{"formula": "monoclinic ZrO2", "case": "nitrogen interstitial, charge 0, spin 1/2, about C1 symmetry, nucleus: Zr with 7 O at 2.08 to 2.32 Å and 1 N at 2.22 Å, 2.22 Å from the atom with the most spin", "xc": "DD-PBE0 on HSE06 geometries", "remark": "this charge is never the stable one; the isotropic part lacks core polarization", "⁹¹Zr dipolar hyperfine term T (A∥ = a_iso + 2T) [MHz]": -0.20}
{"formula": "HfZrO4", "sg": "No. 7", "case": "nitrogen interstitial, polar orthorhombic phase, Hf and Zr in alternate (001) planes, charge 0, spin 1/2, about C1 symmetry, nucleus: Zr with 7 O at 2.03 to 2.27 Å, 4.58 Å from the atom with the most spin", "xc": "HSE", "remark": "the isotropic part lacks core polarization", "⁹¹Zr dipolar hyperfine term T (A∥ = a_iso + 2T) [MHz]": -0.65}